Simulation summary

VRuIr6 in P4/mmm, neutral iridium-on-ruthenium antisite (Ir_{Ru}), 32-atom host supercell, chemical potentials taken from the elemental phases by r2SCAN+SOC (remark: doubtful: it includes the strain energy of another functional's geometry) -> formation energy 0.1 eV
Tl2HgSe2 in P21/c, neutral interstitial mercury (Hg_{i}), 30-atom host supercell, chemical potentials taken from the elemental phases by HSE06 (remark: doubtful: it includes the strain energy of another functional's geometry) -> formation energy 1.2 eV
Ta3WMo8 in P1, neutral Ta vacancy (site 2 of 3), 24-atom cell, from the pure elements by PET-OMat-S (machine-learned potential) -> formation energy 3.9 eV
BiIn3Te6, neutral Te-on-In antisite (6-fold site) in a sheet, 40-atom cell, from the pure elements by r²SCAN -> formation energy 1.9 eV
V10Si6C in P-31m, neutral C-on-Si antisite, 34-atom cell, from the pure elements by BEEF-vdW (remark: doubtful: it includes the strain energy of another functional's geometry) -> formation energy 1.9 eV
ZrPtSe2Te2 in P-3m1, neutral Se-on-Te antisite, 24-atom cell, from the pure elements by r²SCAN (remark: doubtful: it includes the strain energy of another functional's geometry) -> formation energy -0.1 eV
Ca3Pt2Ge3 in P21/m, neutral missing calcium atom (v_{Ca}) (9-fold site), 32-atom host supercell, chemical potentials taken from the elemental phases by PET-OMat-S (machine-learned potential) -> formation energy 2.6 eV
Ag9In4 in P-43m, neutral Ag-on-In antisite (9-fold site), 52-atom cell, Ag-rich by SOGGA (remark: doubtful) -> formation energy -0.2 eV
Pm2O3 in P-3m1, neutral O vacancy (6-fold site), 30-atom cell, O-rich by r²SCAN -> formation energy 6.6 eV
Mg2Zn5STe6 in R3m, neutral missing tellurium atom (v_{Te}) (site 1 of 6), 42-atom host supercell, chemical potentials taken from the elemental phases by LDA (remark: doubtful: it includes the strain energy of another functional's geometry) -> formation energy 2.9 eV
YIrAsO in P4/nmm, neutral missing iridium atom (v_{Ir}), 32-atom host supercell, chemical potentials taken from the elemental phases by MACE-MPA-0 (machine-learned potential) -> formation energy 0.7 eV
La3Ag3Zn8 in C2/m, neutral missing lanthanum atom (v_{La}) (site 2 of 2), 28-atom host supercell, chemical potentials taken from the elemental phases by r2SCAN+SOC (remark: doubtful: it includes the strain energy of another functional's geometry) -> formation energy 3.2 eV
Ca3Mg2Cu2P4 in P-3m1, neutral missing copper atom (v_{Cu}), 33-atom host supercell, chemical potentials taken from the elemental phases by LDA (remark: doubtful: it includes the strain energy of another functional's geometry) -> formation energy 0.7 eV
RhSi2 in Cmce, neutral missing silicon atom (v_{Si}) (4-fold site), supercell size: 48 atoms, chemical potential limit: Si-rich by r²SCAN (remark: doubtful) -> formation energy 1.7 eV
CaPdGa11 in P-1, neutral missing gallium atom (v_{Ga}) (7-fold site), 26-atom host supercell, chemical potentials taken from the elemental phases by HSE06 (remark: doubtful: it includes the strain energy of another functional's geometry) -> formation energy -0.1 eV
CsMg4As3 in P4/mmm, neutral missing cesium atom (v_{Cs}), 32-atom host supercell, chemical potentials taken from the elemental phases by LAK (remark: doubtful: it includes the strain energy of another functional's geometry) -> formation energy 3.3 eV
In2Al2PSb3 in Pm, neutral aluminum-on-phosphorus antisite (Al_{P}), 32-atom host supercell, chemical potentials taken from the elemental phases by PBEsol (remark: doubtful) -> formation energy 1.8 eV
In3Al3B2N8 in Cmm2, neutral Al vacancy (site 2 of 2), 32-atom cell, from the pure elements by HSE06 (remark: doubtful: it includes the strain energy of another functional's geometry) -> formation energy 7.9 eV
ScCu5Ga7 in C2, neutral C interstitial, 26-atom cell, from the pure elements by r²SCAN -> formation energy 2.9 eV
HfSnSi2O8 in Cmmm, neutral hafnium-on-tin antisite (Hf_{Sn}), 48-atom host supercell, chemical potentials taken from the elemental phases by HSE06 (remark: doubtful: it includes the strain energy of another functional's geometry) -> formation energy -5.6 eV
TaW4S9Te in R3m, neutral missing tungsten atom (v_{W}) (site 2 of 4), 45-atom host supercell, chemical potentials taken from the elemental phases by rVV10 -> formation energy 4.7 eV
In7GaP5As3 in P3m1, neutral missing indium atom (v_{In}) (site 1 of 7), 48-atom host supercell, chemical potentials taken from the elemental phases by PBEsol -> formation energy 3.7 eV
RbScHgBr6 in P312, neutral Br vacancy, 27-atom cell, from the pure elements by r²SCAN -> formation energy 2.3 eV
LaPt2Al3 in P6/mmm, neutral Pt vacancy, 36-atom cell, from the pure elements by r²SCAN -> formation energy 2.3 eV
Cd2Hg2Se3Te in P3m1, neutral hydrogen at an interstitial site (H_{i}), 32-atom host supercell, chemical potentials taken from the elemental phases by r²SCAN (remark: doubtful: the cell, or its vacuum, may be too small for this result) -> formation energy 1.1 eV
Hf3Ti2Ge3 in P63/mcm, neutral Ti vacancy, 32-atom cell, from the pure elements by LAK (remark: doubtful: it includes the strain energy of another functional's geometry) -> formation energy 2.4 eV
CaTl2Br4 in P-1, neutral missing bromine atom (v_{Br}) (2-fold site), 35-atom host supercell, chemical potentials taken from the elemental phases by PBEsol -> formation energy 3.7 eV
YScAgIn in F-43m, neutral silver-on-indium antisite (Ag_{In}), 32-atom host supercell, chemical potentials taken from the elemental phases by PBEsol -> formation energy 0.6 eV
PbCdSn2Se4 in P-1, neutral Cu interstitial, 32-atom cell, from the pure elements by r²SCAN -> formation energy 1.5 eV
Ta2Pt9In in P4/mmm, neutral tantalum-on-platinum antisite (Ta_{Pt}) (site 4 of 4), 24-atom host supercell, chemical potentials taken from the elemental phases by PBEsol -> formation energy 0.5 eV
CsGeO6I in P312, neutral missing oxygen atom (v_{O}), 27-atom host supercell, chemical potentials taken from the elemental phases by SevenNet-l3i5 (machine-learned potential) -> formation energy 1.1 eV
LuNi4Cd in F-43m, neutral missing lutetium atom (v_{Lu}), 24-atom host supercell, chemical potentials taken from the elemental phases by HSE06 (remark: doubtful: it includes the strain energy of another functional's geometry) -> formation energy 4.2 eV